r2SCAN+rVV10 predicts that Sr2In2S5 (space group P-3m1) has a highest directional κ_L at room temperature (r2SCAN+vdW) of 7.1 W m-1 K-1.